Calculated properties

We ran rev-vdW-DF2 on the band of the Si-O stretch of O bonded to Ru and Si (one mode per cell) at the reacting site before the step O-Ru(C5H5)* + HCOOH → O-Ru(O2CH)* + CpH (earlier: RuCp2 binds at O-H and loses Cp as CpH) on α-cristobalite SiO2(101) slab bearing 4.9 single silanols (≡Si-OH) per square nanometer of surface (1.6 nm² cell) (remark: not checked against measurements) and found that its infrared intensity (per cell, field normal to the surface) is 200 km/mol.
We ran rev-vdW-DF2 on the band of the wag of H bonded to Ge and Si (mixed with the torsion of GeH2 bonded to Ge; one mode per cell) at the reacting site after the step Ge2H6(g) → Ge2H5* + H* (at neighbouring atoms of two dimers in one row (bare Si and bare Ge)) on bare silicon (001) surface with a 2×1 reconstruction (2.4 nm² cell) (remark: not checked against measurements; the product may have lower forms) and found that its infrared intensity (per cell, field normal to the surface) is 0.1 km/mol.